Computed values

DFT-PBE gives a tetragonal CoPtPdNi(110) slab (P4mm) (3.8 Å thick layer) a work function of 4.8 eV.
DFT-PBE predicts that a neutral native silicon interstitial in tetragonal HfGeSi4N8 (I-4) (28-atom supercell, referenced to the pure elements) (remark: doubtful: it includes the strain energy of another functional's geometry) has a formation energy E_f of 4.0 eV.
DFT-PBE predicts that neutral indium on the bismuth site in a sheet of BiInSe3 (cell size N_atoms = 35) (remark: doubtful) has a CBM depth below vacuum of 4.5 eV.
DFT-PBE predicts that the (100) surface of NbReSi4 (C2/m) (4.0 Å film) has a surface energy per unit area of 2.0 J/m2.